alpha-Si3N4 (P31c), carbon dopant on a silicon site, Wyckoff 6c, CN = 4 (N), d_avg = 1.74 Å by r2SCAN meta-GGA -> off-center distance of the C dopant, charge state +1 0.67 Å